{"compound": "fingerite (Cu₁₁O₂₆V₆)", "method": "r2SCAN meta-GGA", "mean phonon frequency (Cu) [cm-1]": 194, "mean phonon frequency (V) [cm-1]": 399, "mean phonon frequency (O) [cm-1]": 435}
{"compound": "B₂CeCrO₆", "space_group": "R-3", "method": "r²SCAN+U", "mean phonon frequency (Ce) [cm-1]": 116, "mean phonon frequency (Cr) [cm-1]": 320, "mean phonon frequency (B) [cm-1]": 896, "mean phonon frequency (O) [cm-1]": 501}
{"compound": "Mn₃PSe₈", "space_group": "R-3m", "method": "r²SCAN+rVV10", "mean phonon frequency [cm-1]": 177, "Debye temperature of the mean phonon frequency [K]": 340, "widest phonon gap [cm-1]": 15, "zero point energy [meV/atom]": 32.9, "isochoric specific heat at 298 K [J/(g K)]": 0.337}
{"compound": "barium calcium rhodium oxide (Ba₃CaRhO₆)", "space_group": "R-3c", "method": "r2SCAN meta-GGA", "mean phonon frequency [cm-1]": 265, "Debye temperature of the mean phonon frequency [K]": 508, "widest phonon gap [cm-1]": 16, "zero point energy [meV/atom]": 49.2, "isochoric specific heat at 298 K [J/(g K)]": 0.360}